With r2SCAN-D4//ωB97X-D3(BJ), we obtain for the gas-phase ion-pair formation e⁻ + GaH(NMe3) → GaH⁻ + NMe3⁺ + e⁻ (remark: not checked against measurements) a 0 K thermochemical limit for the reaction of 7.83 eV.